Q: What does r2SCAN+rVV10 give for C20H24N8O6S6 in P-1?
A: The occupation n_2p per C atom is 2.5, the normalized first moment of the occupied C 2p projected density of states about the VBM is -6.43 eV, the occupation n_1s per H atom is 0.5, the normalized first moment of the occupied H 1s projected density of states about the VBM is -8.52 eV, the occupation n_2p per O atom is 4.8 and the normalized first moment of the occupied O 2p projected density of states about the VBM is -5.51 eV.

Task: estimate the r2SCAN result for the U-Fe-Ga compound U4FeGa12 in Im-3m.
Answer: occupation n_4s per Ga atom 1.0, occupied Ga 4s band center relative to the Fermi level -6.23 eV, occupation n_4p per Ga atom 1.8 and occupied Ga 4p band center relative to the Fermi level -3.09 eV

Task: estimate the r2SCAN result for La2MgSnC (lanthanum magnesium tin carbide) in P4/mmm.
Answer: occupation n_5d per La atom 2.1, occupation n_4f per La atom 0.2, occupied La 4f band center relative to the Fermi level -1.26 eV, occupation n_5s per Sn atom 1.4, occupied Sn 5s band center relative to the Fermi level -6.87 eV and occupation n_5p per Sn atom 3.2

Q: What does r2SCAN+rVV10 give for In4BrCl3 in Pmn21?
A: The occupation n_5s per In atom is 1.8, the normalized first moment of the occupied In 5s projected density of states about the VBM is -2.44 eV, the occupation n_5p per In atom is 0.9, the occupation n_4p per Br atom is 5.3, the normalized first moment of the occupied Br 4p projected density of states about the VBM is -2.66 eV and the occupation n_3p per Cl atom is 5.4.

Q: What does r2SCAN+rVV10 give for C10H10BrNS in P-1?
A: The occupation n_2p per C atom is 2.8, the normalized first moment of the occupied C 2p projected density of states about the VBM is -5.09 eV, the occupation n_1s per H atom is 0.7, the normalized first moment of the occupied H 1s projected density of states about the VBM is -5.93 eV, the occupation n_2p per N atom is 2.9 and the normalized first moment of the occupied N 2p projected density of states about the VBM is -6.71 eV.

Q: What does r2SCAN give for Ca2AgAu4Ge3 (calcium silver gold germanide) in P-4m2?
A: The occupation n_4d per Ag atom is 9.9, the occupied Ag 4d band center relative to the Fermi level is -4.78 eV, the occupation n_5d per Au atom is 9.7, the occupied Au 5d band center relative to the Fermi level is -5.09 eV, the occupation n_4s per Ge atom is 1.7 and the occupied Ge 4s band center relative to the Fermi level is -8.70 eV.

Task: estimate the r2SCAN result for CaLaPt8B2 (calcium lanthanum platinum boride) in P6/mmm.
Answer: occupation n_2p per B atom 2.5 and occupied B 2p band center relative to the Fermi level -5.23 eV

Q: What does r2SCAN give for the Ag-Zn-Ga compound AgZn8Ga6 in R-3?
A: The occupation n_4d per Ag atom is 9.8, the occupied Ag 4d band center relative to the Fermi level is -5.48 eV, the occupation n_3d per Zn atom is 10, the occupied Zn 3d band center relative to the Fermi level is -7.66 eV, the occupation n_4s per Ga atom is 1.4 and the occupied Ga 4s band center relative to the Fermi level is -5.96 eV.

Task: estimate the r2SCAN+rVV10 result for Cs2P3Se6 in P21/c.
Answer: occupation n_5p per Cs atom 6.0, normalized first moment of the occupied Cs 5p projected density of states about the VBM -7.56 eV, occupation n_3p per P atom 3.1, occupation n_4p per Se atom 4.5 and normalized first moment of the occupied Se 4p projected density of states about the VBM -2.01 eV

Task: estimate the r2SCAN+rVV10 result for CrTi3Se8 (chromium titanium selenide) in R-3m.
Answer: occupation n_3d per Cr atom 4.8, occupied Cr 3d band center relative to the Fermi level -2.01 eV, occupation n_3d per Ti atom 2.7, occupied Ti 3d band center relative to the Fermi level -2.61 eV, occupation n_4p per Se atom 4.4 and occupied Se 4p band center relative to the Fermi level -2.59 eV

Task: estimate the r2SCAN+rVV10 result for C20H20AsF6O4S8 in P-1.
Answer: occupation n_4p per As atom 0.9, occupied As 4p band center relative to the Fermi level -9.53 eV, occupation n_2p per O atom 4.0, occupied O 2p band center relative to the Fermi level -6.53 eV, occupation n_3p per S atom 3.7 and occupied S 3p band center relative to the Fermi level -5.50 eV

Q: What does r2SCAN give for the Li-Pu-Ru-Rh compound LiPuRuRh in F-43m?
A: The occupation n_6d per Pu atom is 2.8, the occupied Pu 6d band center relative to the Fermi level is -3.17 eV, the occupation n_5f per Pu atom is 5.3, the occupied Pu 5f band center relative to the Fermi level is -1.28 eV, the occupation n_4d per Ru atom is 7.3 and the occupied Ru 4d band center relative to the Fermi level is -2.36 eV.

Q: What does r2SCAN+rVV10 give for C4H12O3Si in P21/c?
A: The occupation n_2p per O atom is 4.8 and the normalized first moment of the occupied O 2p projected density of states about the VBM is -3.35 eV.

Task: estimate the r2SCAN result for Ca3ScRh8 in R3m.
Answer: occupation n_3d per Sc atom 1.7, occupied Sc 3d band center relative to the Fermi level -2.04 eV, occupation n_4d per Rh atom 8.4 and occupied Rh 4d band center relative to the Fermi level -2.31 eV

Task: estimate the r2SCAN result for Fe2Dy2Si2C in C2/m.
Answer: occupation n_5d per Dy atom 2.2, occupation n_3d per Fe atom 6.9, occupied Fe 3d band center relative to the Fermi level -2.38 eV, occupation n_3p per Si atom 3.0, occupied Si 3p band center relative to the Fermi level -3.15 eV and occupation n_2p per C atom 3.2

Q: What does r2SCAN+rVV10 give for the La-Co-Ru compound La12Co5Ru in C2/m?
A: The occupation n_4d per Ru atom is 7.4 and the occupied Ru 4d band center relative to the Fermi level is -2.13 eV.

Task: estimate the r2SCAN result for the Ta-Mo compound TaMo3 in P4/nmm.
Answer: occupation n_5d per Ta atom 3.8, occupied Ta 5d band center relative to the Fermi level -2.49 eV, occupation n_4d per Mo atom 5.2 and occupied Mo 4d band center relative to the Fermi level -2.64 eV

Task: estimate the r2SCAN result for BaIn3Ge2 (barium indium germanide) in C2/m.
Answer: occupation n_5p per Ba atom 5.9, occupied Ba 5p band center relative to the Fermi level -14.08 eV, occupation n_5s per In atom 1.3, occupied In 5s band center relative to the Fermi level -5.04 eV, occupation n_5p per In atom 1.8 and occupied In 5p band center relative to the Fermi level -3.61 eV

Task: estimate the r2SCAN result for the Sc-Au-Zn compound Sc6AuZn5 in Cmmm.
Answer: occupation n_3d per Sc atom 2.1, occupied Sc 3d band center relative to the Fermi level -1.71 eV, occupation n_5d per Au atom 9.5, occupied Au 5d band center relative to the Fermi level -5.35 eV, occupation n_3d per Zn atom 9.9 and occupied Zn 3d band center relative to the Fermi level -7.29 eV

Q: What does r2SCAN give for ULa3O6Cl3 in P63/m?
A: The occupation n_5d per La atom is 1.1, the normalized first moment of the occupied La 5d projected density of states about the VBM is -2.97 eV, the occupation n_4f per La atom is 0.2, the normalized first moment of the occupied La 4f projected density of states about the VBM is -2.00 eV, the occupation n_6d per U atom is 1.6 and the normalized first moment of the occupied U 6d projected density of states about the VBM is -3.66 eV.

Q: What does r2SCAN give for La2Ni4AuSn3 in P-4m2?
A: The occupation n_5d per La atom is 2.2, the occupied La 5d band center relative to the Fermi level is -2.43 eV, the occupation n_4f per La atom is 0.2, the occupied La 4f band center relative to the Fermi level is -1.68 eV, the occupation n_3d per Ni atom is 8.9 and the occupied Ni 3d band center relative to the Fermi level is -1.59 eV.

Q: What does r2SCAN give for Hf3Zr2As2 in C2/m?
A: The occupation n_5d per Hf atom is 3.2, the occupied Hf 5d band center relative to the Fermi level is -2.05 eV, the occupation n_4d per Zr atom is 3.1, the occupied Zr 4d band center relative to the Fermi level is -1.77 eV, the occupation n_4s per As atom is 1.4 and the occupied As 4s band center relative to the Fermi level is -12.18 eV.

Task: estimate the r2SCAN result for VPd5Zn4 in P4/mmm.
Answer: occupation n_3d per V atom 3.8, occupied V 3d band center relative to the Fermi level -1.62 eV, occupation n_4d per Pd atom 9.5, occupied Pd 4d band center relative to the Fermi level -3.40 eV, occupation n_3d per Zn atom 10 and occupied Zn 3d band center relative to the Fermi level -7.50 eV

Q: What does r2SCAN give for the Fe-Pt-Al compound Fe2PtAl in F-43m?
A: The occupation n_3d per Fe atom is 6.8, the occupied Fe 3d band center relative to the Fermi level is -2.50 eV, the occupation n_5d per Pt atom is 9.0, the occupied Pt 5d band center relative to the Fermi level is -4.46 eV, the occupation n_3p per Al atom is 2.6 and the occupied Al 3p band center relative to the Fermi level is -4.13 eV.